With r2SCAN, we obtain for VRh₆Zn₅ (space group Cmmm) a shear modulus μ of 81.1 GPa, an elastic modulus of 215 GPa, a Poisson's ratio ν of 0.33, a volumetric mass density of 10.4 g/cc, a bulk modulus under hydrostatic loading of 206 GPa and a universal elastic anisotropy index of 0.49.

With r2SCAN, we obtain for Ti₈NiPd₃ (space group P4/mmm) a shear modulus μ of 62.7 GPa, an elastic modulus of 165 GPa, a Poisson's ratio ν of 0.32, a volumetric mass density of 6.76 g/cc, a bulk modulus under hydrostatic loading of 151 GPa and a universal elastic anisotropy index of 0.81.

Calculations on BaCu₂S₂ (space group I4₁/amd) with r2SCAN yield a shear modulus μ of 12.5 GPa, an elastic modulus of 34.1 GPa, a Poisson's ratio ν of 0.36, a volumetric mass density of 4.36 g/cc, a bulk modulus under hydrostatic loading of 40.6 GPa and a universal elastic anisotropy index of 2.9.

With r2SCAN, we obtain for Y₁₀Sn₃Sb₃ (space group P-62m) a shear modulus μ of 44.8 GPa, an elastic modulus of 110 GPa, a Poisson's ratio ν of 0.23, a volumetric mass density of 5.94 g/cc, a bulk modulus under hydrostatic loading of 67.3 GPa and a universal elastic anisotropy index of 0.06.

With r2SCAN+rVV10, we obtain for Sc₄GeTe₄ (space group C2/m) a shear modulus μ of 36.0 GPa, an elastic modulus of 87.5 GPa, a Poisson's ratio ν of 0.22, a volumetric mass density of 5.30 g/cc, a bulk modulus under hydrostatic loading of 51.1 GPa and a universal elastic anisotropy index of 0.30.

Calculations on Ti4ZnGa5 (space group P4/m) with r2SCAN yield a shear modulus μ of 78.9 GPa, an elastic modulus of 194 GPa, a Poisson's ratio ν of 0.23, a volumetric mass density of 6.51 g/cc, a bulk modulus under hydrostatic loading of 119 GPa and a universal elastic anisotropy index of 0.37.

Calculations on MgZn₄S₅ (space group P3m1) with r2SCAN yield a shear modulus μ of 30.8 GPa, an elastic modulus of 81.0 GPa, a Poisson's ratio ν of 0.32, a volumetric mass density of 3.67 g/cc, a bulk modulus under hydrostatic loading of 73.5 GPa and a universal elastic anisotropy index of 0.26.

Calculations on tetragonal SrCuO₂ with r2SCAN yield a shear modulus μ of 74.1 GPa, an elastic modulus of 185 GPa, a Poisson's ratio ν of 0.25, a volumetric mass density of 5.78 g/cc, a bulk modulus under hydrostatic loading of 118 GPa and a universal elastic anisotropy index of 0.61. Experimentally, SrCuO2 (Cmcm) has a density of 5.32 g/cm³ (single crystal, X-ray density).

Calculations on LaPtCuSi₂ (space group I-4m2) with r2SCAN yield a shear modulus μ of 66.8 GPa, an elastic modulus of 171 GPa, a Poisson's ratio ν of 0.28, a volumetric mass density of 8.50 g/cc, a bulk modulus under hydrostatic loading of 130 GPa and a universal elastic anisotropy index of 0.26.

With r2SCAN, we obtain for Ti₃Zn₂Al (space group P4/mmm) a shear modulus μ of 72.5 GPa, an elastic modulus of 180 GPa, a Poisson's ratio ν of 0.24, a volumetric mass density of 5.34 g/cc, a bulk modulus under hydrostatic loading of 116 GPa and a universal elastic anisotropy index of 0.96.

With r2SCAN, we obtain for LaRuSi₃ (space group I4mm) a shear modulus μ of 65.5 GPa, an elastic modulus of 166 GPa, a Poisson's ratio ν of 0.27, a volumetric mass density of 5.94 g/cc, a bulk modulus under hydrostatic loading of 120 GPa and a universal elastic anisotropy index of 0.02.

With r2SCAN, we obtain for Ho₃SbO₃ (space group C2/m) a shear modulus μ of 50.9 GPa, an elastic modulus of 133 GPa, a Poisson's ratio ν of 0.30, a volumetric mass density of 8.72 g/cc, a bulk modulus under hydrostatic loading of 111 GPa and a universal elastic anisotropy index of 0.13.

With r2SCAN, we obtain for TbCoGe (space group Pnma) a shear modulus μ of 58.0 GPa, an elastic modulus of 138 GPa, a Poisson's ratio ν of 0.19, a volumetric mass density of 9.03 g/cc, a bulk modulus under hydrostatic loading of 73.2 GPa and a universal elastic anisotropy index of 0.58.

Calculations on SrCuGa₂Si (space group Imm2) with r2SCAN yield a shear modulus μ of 48.1 GPa, an elastic modulus of 118 GPa, a Poisson's ratio ν of 0.23, a volumetric mass density of 5.61 g/cc, a bulk modulus under hydrostatic loading of 72.8 GPa and a universal elastic anisotropy index of 0.06.

With r2SCAN+U, we obtain for SrMoF₇ (space group P2₁) a shear modulus μ of 27.9 GPa, an elastic modulus of 72.3 GPa, a Poisson's ratio ν of 0.30, a volumetric mass density of 4.52 g/cc, a bulk modulus under hydrostatic loading of 58.6 GPa and a universal elastic anisotropy index of 0.41.

With r2SCAN, we obtain for FePtCu (space group P2₁/m) a shear modulus μ of 56.4 GPa, an elastic modulus of 154 GPa, a Poisson's ratio ν of 0.36, a volumetric mass density of 13.2 g/cc, a bulk modulus under hydrostatic loading of 187 GPa and a universal elastic anisotropy index of 1.0.

With r2SCAN, we obtain for Ba₂Ta₂O₇ (space group C2/m) a shear modulus μ of 15.7 GPa, an elastic modulus of 43.0 GPa, a Poisson's ratio ν of 0.37, a volumetric mass density of 5.52 g/cc, a bulk modulus under hydrostatic loading of 52.6 GPa and a universal elastic anisotropy index of 4.3.

With r2SCAN+U, we obtain for CeAsO₃ (space group P2₁/c) a shear modulus μ of 40.2 GPa, an elastic modulus of 106 GPa, a Poisson's ratio ν of 0.31, a volumetric mass density of 6.08 g/cc, a bulk modulus under hydrostatic loading of 92.2 GPa and a universal elastic anisotropy index of 0.79.

Calculations on BaLaCu₂O₅ (space group P4/mmm) with r2SCAN yield a shear modulus μ of 66.1 GPa, an elastic modulus of 171 GPa, a Poisson's ratio ν of 0.29, a volumetric mass density of 6.77 g/cc, a bulk modulus under hydrostatic loading of 134 GPa and a universal elastic anisotropy index of 0.60.

Calculations on Cu₂NbV₃(PO₄)₆ (space group P1) with r2SCAN+U yield a shear modulus μ of 47.2 GPa, an elastic modulus of 119 GPa, a Poisson's ratio ν of 0.26, a volumetric mass density of 3.41 g/cc, a bulk modulus under hydrostatic loading of 79.1 GPa and a universal elastic anisotropy index of 0.51.

With r2SCAN, we obtain for BaRuOF₄ (space group Pbcm) a shear modulus μ of 28.1 GPa, an elastic modulus of 73.1 GPa, a Poisson's ratio ν of 0.30, a volumetric mass density of 5.55 g/cc, a bulk modulus under hydrostatic loading of 52.9 GPa and a universal elastic anisotropy index of 1.1.

Calculations on ZrIr₆Si₄ (space group P-6m2) with r2SCAN yield a shear modulus μ of 106 GPa, an elastic modulus of 282 GPa, a Poisson's ratio ν of 0.33, a volumetric mass density of 14.2 g/cc, a bulk modulus under hydrostatic loading of 274 GPa and a universal elastic anisotropy index of 0.05.

With r2SCAN, we obtain for CaMg₂Au₂Ga₂ (space group R-3m) a shear modulus μ of 35.5 GPa, an elastic modulus of 90.0 GPa, a Poisson's ratio ν of 0.27, a volumetric mass density of 7.18 g/cc, a bulk modulus under hydrostatic loading of 58.5 GPa and a universal elastic anisotropy index of 0.79.

Calculations on Y5ScN6 (space group C2/m) with r2SCAN yield a shear modulus μ of 131 GPa, an elastic modulus of 315 GPa, a Poisson's ratio ν of 0.20, a volumetric mass density of 5.62 g/cc, a bulk modulus under hydrostatic loading of 174 GPa and a universal elastic anisotropy index of 0.01.

With r2SCAN, we obtain for RbSrIrH6 (space group F-43m) a shear modulus μ of 16.4 GPa, an elastic modulus of 42.7 GPa, a Poisson's ratio ν of 0.30, a volumetric mass density of 4.96 g/cc, a bulk modulus under hydrostatic loading of 35.5 GPa and a universal elastic anisotropy index of 0.12.

With r2SCAN, we obtain for Y₃Ru₂Au (space group P4/mmm) a shear modulus μ of 41.1 GPa, an elastic modulus of 109 GPa, a Poisson's ratio ν of 0.33, a volumetric mass density of 8.90 g/cc, a bulk modulus under hydrostatic loading of 108 GPa and a universal elastic anisotropy index of 0.44.

With r2SCAN, we obtain for Zr₂Fe₃Si (space group P6₃/mmc) a shear modulus μ of 99.8 GPa, an elastic modulus of 244 GPa, a Poisson's ratio ν of 0.22, a volumetric mass density of 7.15 g/cc, a bulk modulus under hydrostatic loading of 145 GPa and a universal elastic anisotropy index of 0.22.

With r2SCAN, we obtain for Pd₄ZnIn₃ (space group P4/mmm) a shear modulus μ of 34.1 GPa, an elastic modulus of 94.5 GPa, a Poisson's ratio ν of 0.39, a volumetric mass density of 10.5 g/cc, a bulk modulus under hydrostatic loading of 139 GPa and a universal elastic anisotropy index of 3.3.

Calculations on Sr₂NiRhO₆ (space group I4/m) with r2SCAN+U yield a shear modulus μ of 51.6 GPa, an elastic modulus of 139 GPa, a Poisson's ratio ν of 0.34, a volumetric mass density of 5.99 g/cc, a bulk modulus under hydrostatic loading of 148 GPa and a universal elastic anisotropy index of 0.36.

With r2SCAN+U, we obtain for Sr₂FeAl₃O₈ (space group P2₁) a shear modulus μ of 42.6 GPa, an elastic modulus of 108 GPa, a Poisson's ratio ν of 0.27, a volumetric mass density of 3.71 g/cc, a bulk modulus under hydrostatic loading of 75.4 GPa and a universal elastic anisotropy index of 0.26.

With r2SCAN, we obtain for W₃Mo (space group Cmcm) a shear modulus μ of 152 GPa, an elastic modulus of 393 GPa, a Poisson's ratio ν of 0.29, a volumetric mass density of 17 g/cc, a bulk modulus under hydrostatic loading of 309 GPa and a universal elastic anisotropy index of 0.06.

Calculations on TaCoGa₅ (space group P4/mmm) with r2SCAN yield a shear modulus μ of 52.7 GPa, an elastic modulus of 140 GPa, a Poisson's ratio ν of 0.33, a volumetric mass density of 9.23 g/cc, a bulk modulus under hydrostatic loading of 136 GPa and a universal elastic anisotropy index of 0.08.